Computed values

cubic CaZn (Pm-3m, no. 221), (110) face, film thickness 5.1 Å by r2SCAN -> surface energy γ 0.68 J/m²
monoclinic Ag$_2$HgSiOTe$_3$ (Cm, no. 8) by HSE06 -> theoretical E$_{gap}$ 1.06 eV
orthorhombic In$_4$GaAsSb$_4$ (Imm2, no. 44), (100) face, film thickness 9.0 Å by PBEsol -> valence band maximum below the vacuum level 4.57 eV
MgV2P2O10 (C2/m), Cr substituting for V, 1 in 6 by BEEF-vdW -> net spin magnetic moment per cell 6.999 μB, largest on-site spin moment 1.941 μB
anti-ThCr2Si2-type La$_2$BiO$_2$ by r2SCAN -> density of states N(E) averaged over approximately E$_F$ ± 0.4 eV 0.159 states/eV per atom
tetragonal TiRh$_4$Zn$_2$Ge (P4/mmm, no. 123), neutral Ti-on-Rh antisite (Ti$_{\mathrm{Rh}}$), supercell size: 32 atoms, reference: pure elements by PBEsol -> formation energy 1.41 eV
rhombohedral Mg$_3$Ni$_2$In$_2$ (R-3m, no. 166), (0001) face, film thickness 13.9 Å by r2SCAN -> work function Φ 2.70 eV
tetragonal Ti$_3$ZrO$_8$ (I-42m, no. 121) by r2SCAN -> crystal density 4.891 g/cm³, average nearest-neighbor distance ⟨d$_{NN}$⟩ 1.894 angstrom, cell length a 4.850 angstrom, lattice parameter c 10.47 angstrom, average distance between Ti and its 4 nearest neighbours 1.889 angstrom
tetragonal Pt$_5$ZnAs (P4/mmm, no. 123), Al on the As site (Al$_{\mathrm{As}}$), 1 of 4 replaced by r2SCAN+rVV10 -> substitution energy E$_{sub}$ -0.82 eV
rhombohedral Eu$_2$PBr (R-3m, no. 166) by PBEsol+SOC -> net spin moment 3.45 μB/atom
TiMoGe4 (F222) by r2SCAN -> cell length a 4.895 angstrom, b 8.693 angstrom, lattice parameter c 8.730 angstrom, crystal density 7.765 g/cm³, average nearest-neighbor distance ⟨d$_{NN}$⟩ 2.589 angstrom, smallest interatomic separation 2.572 angstrom
Y3Cu2In3 (P-62m), (10-10) surface, 19.4 Å film by r2SCAN -> surface energy γ 1.40 J/m²